Task: estimate the WC result for ordered Mg0.5Zn0.5O [No. 187] (biaxially strained by -1.5% in the (10-10) plane, cell otherwise fixed).
Answer: E_strain 4.846 meV per atom and mean in-plane stress σ_∥ (positive = tensile) -5.118 GPa

Q: What does SevenNet-0+D3(BJ) (machine-learned potential) give for In2Ga5N7 [I-4m2] (+1.6% biaxial strain in the (001) plane, other dimensions held)?
A: The E_strain is 6.839 meV per atom and the mean in-plane stress σ_∥ (positive = tensile) is 5.248 GPa.